Calculated properties

sapphire (Al$_{2}$O$_{3}$), carbon–yttrium defect pair (C$_\text{O}$–Y$_\text{Al}$), charge 0, spin 1, about C1 symmetry, nucleus: Y with 5 O at 2.06 to 2.33 Å and 1 C at 2.35 Å, part of the defect, 2.35 Å from the atom with the most spin / r²SCAN on HSE06 geometries / Voronoi spin population of the atom 0.069 electrons
amorphous ternary oxide containing indium and gallium in a mole ratio of 1 to 1, O atom (bonded to 2 In and 1 Ga at 1.82 to 2.12 Å), pristine structure from quench run 5 / r²SCAN with semicore states (remark: such values missed their lab check; a learned potential made the glass) / ¹⁷O quadrupole coupling C_Q (eQV_zz/h) 4.47 MHz
clean Ag(111), ordered monolayer of the sulfonic acid C4H10O3S (R-SO3H → RSO3* + ½ H2, R = butyl), 4.63 × 10¹⁴ molecules/cm², 1 per cell / rev-vdW-DF2 (remark: not checked against measurements) / monolayer formation energy per molecule from the uncoated substrate and the vapor (negative values favorable) -1.05 eV / areal reaction energy ΔE/A (uncoated surface and gas as reference, ΔE < 0 favorable) -4.9 eV/nm² / work function of the surface without the monolayer 4.77 eV
cubic Y$_{2}$O$_{3}$ (Ia-3), hafnium–silicon defect pair (Hf$_\text{Y}$–Si$_\text{Y}$), global-minimum configuration found for each charge state / HSE06 hybrid DFT (remark: not checked against measurements) / lowest eigenvalue of the elastic dipole tensor in charge state 0 (positive for lattice expansion) -17.1 eV / intermediate eigenvalue of the elastic dipole tensor in charge state 0 (positive for lattice expansion) -11.1 eV / P$_{1}$ in the 0 charge state (elastic dipole principal values ordered P$_{1}$ ≥ P$_{2}$ ≥ P$_{3}$, positive for dilatation of the crystal) 1.4 eV
amorphous ternary oxide containing indium and zinc in a mole ratio of 1 to 2, O atom (bonded to 1 In and 3 Zn; 2.96 Å from the defect) at interstitial H (charge -1; as a hydroxyl; nearest metals Zn at 2.2 Å, Zn at 2.4 Å, Zn at 2.5 Å, Zn at 2.5 Å and Zn at 2.6 Å) / r2SCAN meta-GGA (remark: such values missed their lab check; a learned potential made the glass; it may ionize in a larger cell; metals trap two of the electrons, and in HSE06 such forms are almost never as stable as charge +1; includes a lasting rearrangement of the glass) / ¹⁷O quadrupole coupling C_Q (eQV_zz/h) -2.70 MHz / quadrupole asymmetry parameter η 0.86
aqueous oxidation of the Ge-Si bond of Ge(OH)2-Si on an edge of a ten-atom cage cut from silicon and capped with H, as on a (100) face, with Si elsewhere (a cluster model of SiGe) by HO2⁻, multistep oxidation in 1 M etchant with 3 extra explicit solvent waters / r²SCAN-D4/SMD//B3LYP-D4 (remark: this method missed its lab check) / Gibbs energy change ΔG for forming the prereaction complex from the separated reactants at 25 °C -8.1 kJ mol⁻¹ / ΔG‡(TS1) vs. separated reactants (Si–O formation, 25 °C) 20.6 kJ mol⁻¹ / ΔG(INT) vs. separated reactants (bond intact, 25 °C) -10.0 kJ mol⁻¹ / Gibbs energy of the second transition state relative to the separated reactants (Ge-O forms, Ge-Si breaks and O-O breaks, 25 °C) -7.7 kJ/mol / ΔG(separated reactants → product complex) at 25 °C -424.6 kJ mol⁻¹
wurtzite-type AlN with calcium substituted on 8.33% and zirconium on 8.33% of the cation sites, (0001) film, -1% biaxial strain, Al$_{40}$Ca$_{4}$Zr$_{4}$N$_{48}$ SQS cell, homogeneous polarization switching via the h-BN-like structure / r²SCAN+rVV10 / V/N$_{cation}$ at the transition state 20.20 Å^3 / c/a ratio in the transition-state geometry 1.458 / calculated energy band gap (at the transition state) 2.0 eV
quartz-type GeO$_{2}$, fluorine–hydrogen defect pair (F$_\text{O}$–H$_\text{i}$), charge 0, atom: Ge with 1 H at 1.49 Å and 3 O at 1.76 to 1.79 Å, 1.5 Å from the defect / r²SCAN ΔSCF (remark: such values missed their lab check) / E$_{B}$(Ge 2p) − E$_{B}$(Ge 2p, perfect crystal) -0.50 eV / initial-state Ge 2p binding-energy shift with respect to the pristine crystal -0.41 eV / final-state contribution to the Ge 2p core-level shift relative to the perfect crystal -0.09 eV
alpha-quartz SiO$_{2}$ (P3$_{2}$21), carbon–fluorine defect pair (C$_\text{Si}$–F$_\text{i}$), net magnetization 0 μB (q = +1), 1 μB (q = 0) / HSE06 hybrid DFT (remark: the same atoms are lower as another defect; a lower electronic state was found; it has rearranged away from the named sites; such energies were too low in their lab check) / E$_{em}$^vert (e⁻ capture, initial q = +1) 0.47 eV / E$_{opt}$ (vertical), hole photoionization to the valence band from charge +1 7.35 eV
aqueous cleavage of the Si-Si bond of Si(OH)-Si at a corner of a ten-atom cage cut from silicon and capped with H, as on a (111) face (a cluster model of silicon) by F⁻ with NH4⁺, 3 additional explicit water molecules, 1 M preassociated etchant, associative pathway / PBE0-D3(BJ)/SMD//B3LYP-D4 (remark: this method missed its lab check; the change with temperature is unreliable) / log10 of the Eyring rate constant per bond (s⁻¹) at 80 °C and 1 M preassociated etchant 1.0
amorphous In-Ga-Zn oxide (In:Ga:Zn = 4:1:1), In atom (with a share of the trapped electrons; neighbours O at 2.10, 2.13, 2.18 and 2.47 Å; H at 2.29 Å; nearest metal In at 3.18 Å; 1.85 Å from the defect) at an O vacancy holding one H (charge -1; as H on metal; the missing O was bonded to 4 In; nearest metals In at 1.9 Å, In at 1.9 Å, In at 2.2 Å, In at 2.7 Å and In at 3.9 Å) / LAK ΔSCF on r²SCAN geometries (remark: not checked against measurements; a learned potential made the glass; it may ionize in a larger cell; metals trap two of the electrons, and in HSE06 such forms are almost never as stable as charge +1; without the cell's charged background, about 0.2 eV higher per unit of positive charge) / In 3d BE shift vs. mean In BE of the defect-free film -0.23 eV
H-containing amorphous SiBCN (8 at.% H, simulated as Si$_{28}$B$_{24}$N$_{54}$C$_{8}$H$_{10}$), reaction B-C + CH3OH → B-OCH3 + H-C of one molecule with one B-C bond, avg. over 3 typical bond sites / PBE0-D3(BJ) on r²SCAN+rVV10 geometries (remark: barely checked against measurements; the glass is a bond-switching model; this glass's gap and easiest reactions may be those of defects; probably about 0.2 eV too low, to judge by coupled cluster on molecules; many such bonds gave no path) / transition-state energy relative to the gas-phase molecule and pristine glass 1.75 eV